| formula | space group | method | result |
|---|---|---|---|
| orthorhombic AlSc3Ge2 | Immm | r²SCAN | nearest-neighbour bond length d(Al–Ge) 2.76 Å; nearest-neighbour bond length d(Sc–Ge) 2.76 Å |
| orthorhombic Mo3W13 | Amm2 | r²SCAN | closest Mo–Mo contact distance 2.74 Å; nearest-neighbour bond length d(W–Mo) 2.74 Å |
| tetragonal AlAu2Mg2 | P4/mbm | r²SCAN | nearest-neighbour bond length d(Au–Al) 2.64 Å; nearest-neighbour bond length d(Mg–Au) 2.71 Å |
| tetragonal NiLaCaO4 | I4mm | r2SCAN+U | nearest-neighbour bond length d(Ni–O) 1.89 Å; nearest-neighbour bond length d(La–O) 2.30 Å; nearest-neighbour bond length d(Ca–O) 2.35 Å |
| GaAlGe | F-43m | r²SCAN | nearest-neighbour bond length d(Al–Ge) 2.68 Å; nearest-neighbour bond length d(Ga–Al) 2.68 Å |
| trigonal YAg2Cs3F9 | P-3m1 | r²SCAN | nearest-neighbour bond length d(Y–F) 2.17 Å; nearest-neighbour bond length d(Ag–F) 2.26 Å; nearest-neighbour bond length d(Cs–F) 3.07 Å |
| monoclinic C3H9Br2N | P21/c | r2SCAN+rVV10 | nearest-neighbour bond length d(H–N) 1.04 Å; nearest-neighbour bond length d(C–H) 1.09 Å; nearest-neighbour bond length d(C–Br) 1.97 Å; nearest-neighbour bond length d(H–Br) 2.22 Å |
| orthorhombic NpRaS3 | Pnma | r2SCAN+rVV10 | nearest-neighbour bond length d(Np–S) 2.66 Å; nearest-neighbour bond length d(Ra–S) 3.26 Å |
| cubic La2CaSe4 | Fd-3m | r2SCAN+rVV10 | nearest-neighbour bond length d(Ca–Se) 2.85 Å; nearest-neighbour bond length d(La–Se) 3.01 Å |
| rhombohedral Bi2PoSe2 | R3m | r2SCAN+rVV10 | nearest-neighbour bond length d(Bi–Se) 2.89 Å; nearest-neighbour bond length d(Bi–Po) 3.09 Å |
| orthorhombic gallium orthoarsenate | Cmcm | r²SCAN | nearest-neighbour bond length d(As–O) 1.66 Å; nearest-neighbour bond length d(Ga–O) 1.88 Å |
| Co2PS3 | P21 | r²SCAN | closest S–S contact distance 2.12 Å; nearest-neighbour bond length d(P–S) 2.15 Å; nearest-neighbour bond length d(Co–S) 2.25 Å; nearest-neighbour bond length d(Co–P) 2.26 Å |
| monoclinic Sr2Ge2S5 | P21/c | r²SCAN | nearest-neighbour bond length d(Ge–S) 2.18 Å; nearest-neighbour bond length d(Sr–S) 2.97 Å |
| rhombohedral HgZr4P6O24 | R-3 | r²SCAN | nearest-neighbour bond length d(P–O) 1.52 Å; nearest-neighbour bond length d(Zr–O) 2.02 Å; nearest-neighbour bond length d(Hg–O) 2.44 Å |
| monoclinic Ru2NbTaSb2 | Pm | r²SCAN | nearest-neighbour bond length d(Ru–Sb) 2.66 Å; nearest-neighbour bond length d(Ta–Ru) 2.66 Å; nearest-neighbour bond length d(Nb–Ru) 2.67 Å |
| orthorhombic Y2CaSe4 | Pnma | r2SCAN+rVV10 | nearest-neighbour bond length d(Y–Se) 2.82 Å; nearest-neighbour bond length d(Ca–Se) 2.97 Å |